Simulation summary

When a two-dimensional crystal of HfTe [P4/nmm] (2 layers) is calculated with r²SCAN+D3(BJ), the cleaving energy is 0.63 J m⁻².